RPBE//rev-vdW-DF2 run on Ti(NH3)Cl(a) → Ti(NH3)(a) + Cl(a) on TiN(100)-N/Ti (remark: the top lies below the separated reactants or products) finished: forward activation barrier from the adsorbed reactant = 0.85 eV
rev-vdW-DF2 run on elementary step *SiHOC(CH3)(CHC(CH3)(O)) → *acac + *SiH over Si-terminated RhSi(011) (MnP-type cell with b < a < c), acac: acetylacetonate (remark: this method missed its lab check) finished: forward activation barrier from the adsorbed reactant = 1.43 eV
r2SCAN+rVV10//rev-vdW-DF2 run on the reaction Al(C2H5)3* → Al(C2H5)2* + C2H5* on Al-terminated RuAl(100) precovered with 1.9 tmm per nm², 1.07 nm² cell, tmm: trimethylenemethane (remark: the same calculation in rev-vdW-DF2 missed its lab check on clean surfaces' barriers; the barrier may be too high, as the path starts above the reactants' lowest state) finished: forward activation barrier from the adsorbed reactant = 1.39 eV, apparent activation energy relative to the gas-phase reactant = -0.52 eV, transition-state destabilisation relative to the clean surface, both energies referenced to the gas (positive = less stable) = 0.42 eV
optB88-vdW//rev-vdW-DF2 run on reaction Ti(C2H5)CpCl2* → Ti(C2H4)CpCl2* + H* on Al-terminated Al3Ti(110) (remark: the same calculation in rev-vdW-DF2 missed its lab check; a bond is so stretched that an adsorbate may be little more than its pieces; the barrier may be too low, as DFT didn't follow the whole path; the barrier may be far too high, as the path may not begin at the reactant's lowest pose) finished: forward activation barrier from the adsorbed reactant = 0.87 eV
optB88-vdW//rev-vdW-DF2 run on the reaction SiH* → H* + Si* on Si/Ti-terminated C54-TiSi2(131) (axes a < b < c) (remark: the same calculation in rev-vdW-DF2 missed its lab check) finished: forward activation barrier from the adsorbed reactant = 0.22 eV
optB88-vdW//rev-vdW-DF2 run on AlBrI(a) → AlBr(a) + I(a) on Al3Sc(111)-Al/Sc (remark: the same calculation in rev-vdW-DF2 missed its lab check) finished: forward activation barrier from the adsorbed reactant = 0.07 eV
rev-vdW-DF2 run on SiCl2* dissociation to SiCl* + Cl* at the (111) surface of molybdenum (remark: this method missed its lab check; further bonds break past the saddle) finished: forward activation barrier from the adsorbed reactant = 0.07 eV, apparent activation energy relative to the gas-phase reactant = -3.36 eV
optB88-vdW//rev-vdW-DF2 run on SiH3SiH(a) → SiH3(a) + SiH(a) at the Si-terminated MoSi2(112) surface, tetragonal polymorph (remark: the same calculation in rev-vdW-DF2 missed its lab check) finished: forward activation barrier from the adsorbed reactant = 0.69 eV
optB88-vdW//rev-vdW-DF2 run on C6* (chain) → CCCC* + C2* on Ru(10-15), chain-C6: a chain of bare carbon atoms (remark: the same calculation in rev-vdW-DF2 missed its lab check) finished: forward activation barrier from the adsorbed reactant = 0.92 eV
RPBE//rev-vdW-DF2 run on the reaction NO* → N* + O* on Si-terminated Mo3Si(110) (remark: the saddle has no imaginary mode on a rigid slab) finished: forward activation barrier from the adsorbed reactant = 0.61 eV
rev-vdW-DF2 run on the reaction SiF4* → SiF3* + F* on Co/Si-terminated CoSi(100) (remark: this method missed its lab check; DFT didn't follow the whole path) finished: forward activation barrier from the adsorbed reactant = 0.86 eV, apparent activation energy relative to the gas-phase reactant = 0.62 eV
r2SCAN+rVV10//rev-vdW-DF2 run on splitting of adsorbed SiBrN(CH3)2 into adsorbed SiN(CH3)2 and one bromine adatom on the silicon-terminated (210) face of TiSi (axis lengths b < c < a) (remark: the same calculation in rev-vdW-DF2 missed its lab check) finished: forward activation barrier from the adsorbed reactant = 0.09 eV
optB88-vdW//rev-vdW-DF2 run on the reaction SiHCl* → SiCl* + H* on Co/Si-terminated CoSi2(110) (remark: the same calculation in rev-vdW-DF2 missed its lab check) finished: forward activation barrier from the adsorbed reactant = 0.14 eV
rev-vdW-DF2 run on the reaction CH3CH* → CH2CH* + H* on Al-terminated Al3Ta(110) (remark: this method missed its lab check) finished: forward activation barrier from the adsorbed reactant = 1.24 eV
r2SCAN+rVV10//rev-vdW-DF2 run on the reaction CHNH2* → NH2* + CH* on Al/Co-terminated CoAl(110) (remark: the same calculation in rev-vdW-DF2 missed its lab check; the slab's lower magnetic state isn't used) finished: forward activation barrier from the adsorbed reactant = 0.70 eV
rev-vdW-DF2 run on the reaction CHOH* → HCO* + H* on Ni-terminated δ-Ni2Si(100) (axes b < a < c) (remark: this method missed its lab check) finished: forward activation barrier from the adsorbed reactant = 0.52 eV